Formula	Symmetry	Method	Remark	Top optical phonon [cm⁻¹]
orthorhombic BaSe₃	Cmcm	PET-OMAD-S (machine-learned potential)	without LO-TO splitting	270
rhombohedral Sb₂S₂Se	R3̄m	r²SCAN+D3(BJ)	without LO-TO splitting	281